We ran rev-vdW-DF2 on a (11$\bar{2}$0) slab of hexagonal Sc$_3$Zr (No. 187) (9.8 Å thick film) and found that its average DOS within approximately ±0.2 eV of the Fermi level is 1.821 states/eV per atom.